First-principles data

We ran DFT (r2SCAN) on Tl2BaTe2O8(01-15) in R-3m, rhombohedral (remark: perhaps lowered by a distortion) and found that its surface energy is 0.26 J/m^2. We ran r2SCAN+rVV10 on KZr3F13(01-12) in R-3m, rhombohedral and found that its surface energy is 0.41 J/m^2. When the (221) surface of Zr4O in Cmce is calculated with DFT (r2SCAN), the surface energy is 1.80 J/m^2. We ran DFT (r2SCAN) on AgAlF5(100) in C2/c, monoclinic and found that its surface energy is 0.54 J/m^2. We ran DFT (r2SCAN) on La3MnPO3Te(105) in P4/nmm, tetragonal and found that its surface energy is 0.75 J/m^2. When the (221) surface of Sc4O in Cmce is calculated with DFT (r2SCAN), the surface energy is 1.24 J/m^2. We ran DFT (r2SCAN) on 3R-zirconium dichloride(11-20) in R3m, rhombohedral and found that its surface energy is 0.92 J/m^2. We ran DFT (r2SCAN) on the (011) facet of BeH(BH4) in I212121, orthorhombic and found that its surface energy is 0.25 J/m^2. We ran DFT (r2SCAN) on the (10-11) surface of WReC2 in P63/mmc and found that its surface energy is 3.47 J/m^2. When In8SbAs7(110) in F-43m, cubic is calculated with r2SCAN+rVV10, the surface energy is 0.66 J/m^2. When the (1-10) surface of Sr2FeRuO6 in P1 is calculated with DFT (r2SCAN) (remark: may be polar), the surface energy is 1.26 J/m^2. We ran r2SCAN+U on the (101) surface of La2CuAlO6 in P21/c and found that its surface energy is 1.20 J/m^2. When the (101) surface of Na2BeO2 in Ibam is calculated with DFT (r2SCAN), the surface energy is 0.80 J/m^2. When rocksalt silver iodide(211) is calculated with DFT (r2SCAN) (remark: perhaps lowered by a distortion), the surface energy is 0.16 J/m^2. When SnNb2SbO7F(100) in P21, monoclinic is calculated with DFT (r2SCAN) (remark: perhaps lowered by a distortion), the surface energy is 0.67 J/m^2. We ran r2SCAN+rVV10 on VSBr(012) in Pmmn, orthorhombic and found that its surface energy is 0.21 J/m^2. We ran DFT (r2SCAN) on MnNi2(110) in I4/mmm, tetragonal and found that its surface energy is 2.13 J/m^2. When the (101) surface of AgCu7Ir8Re8S32 in I-42m is calculated with DFT (r2SCAN), the surface energy is 0.95 J/m^2. We ran DFT (r2SCAN) on stannite copper zinc silicon sulfide(103) and found that its surface energy is 0.62 J/m^2. When FeCoAl3(20-21) in P3m1, trigonal is calculated with DFT (r2SCAN), the surface energy is 1.83 J/m^2. When LaMoN3(010) in Pna21, orthorhombic is calculated with DFT (r2SCAN), the surface energy is 1.27 J/m^2. When La4Sb3As(210) in Pm-3m, cubic is calculated with r2SCAN+rVV10, the surface energy is 0.97 J/m^2. When BaMgGe(001) in P4/nmm, tetragonal is calculated with DFT (r2SCAN), the surface energy is 0.29 J/m^2. We ran r2SCAN+rVV10 on the (0001) facet of mercury telluride (HgTe) in P-3m1, trigonal and found that its surface energy is 0.14 J/m^2.